Computed values

Q: What does transition-state theory on optB88-vdW//r2SCAN+rVV10 give for MoCl5 adsorbed on a full inhibitor layer of phenol (bound by phenol → C6H5O* + ½ H2; 2.7 per nm²), less one molecule per cell, on clean (110) surface of tungsten (A = 1.48 nm², P = 10 Pa) (remark: not checked against measurements; with estimated vibrations)?
A: The log10 of the equilibrium fractional coverage by the intact molecule, ignoring reactions (400 °C) is 0.0.